According to HSE06, rubidium auride (RbAu) in Pm3̄m, cubic has a computed smallest direct gap of 1.954 eV.